DFT results

yttrium titanium nitride YTiN (P6₃/mmc, #194) by r2SCAN => volume 16.1 Å3/atom
Cs₃Au₃Bi₂ intermetallic (R-3m, #166) by HSEsol => enthalpy of formation -0.41 eV per atom
InZr₂SiN₅ (P2₁/m, #11) by r2SCAN => net magnetic moment μ 0.00 μB per atom
NbSe3 (P21/m) by r2SCAN+rVV10 => enthalpy of formation -0.80 eV per atom
MnTa₃Nb₈V₄S₈ (P4mm, #99) by r2SCAN+rVV10 => volume 16.3 Å3/atom
ordered Ta₀.₅Nb₀.₅Sb (Imm2, #44) by r2SCAN+rVV10 => net magnetic moment μ 0.00 μB per atom
yttrium rhodium germanide Y₄Rh₇Ge₆ (C2/m, #12) by r2SCAN => volume 17.8 Å3/atom
lead titanium oxide Pb₃TiO₄ (Pm, #6) by r2SCAN+U+rVV10 => theoretical density 9.05 g/cm^3, formation energy ΔE_cp relative to the most competing phases 23 meV atom⁻¹, DOS(E_F) 0.08 per eV per atom
sodium copper oxide Na₄CuO₃ (Cm, #8) by r2SCAN+U => incompressibility 54 GPa
NbTeF₂ (P2₁/m, #11) by r2SCAN+rVV10 => volume 17.6 Å3/atom
rhodium vanadium oxide Rh₃V₂O₁₀ (P4₂/mnm, #136) by r2SCAN+rVV10 (remark: the magnetic order is undecided) => maximum magnetic moment on an individual atom 0.27 μ_B, spontaneous magnetization 0.08 T, absolute spin polarisation at the Fermi level 36 %, energy advantage of parallel spin alignment over the best alternative arrangement -3 meV per magnetic atom
SrCu₃SbO₅ (P2₁, #4) by r2SCAN => net magnetic moment μ 0.00 μB per atom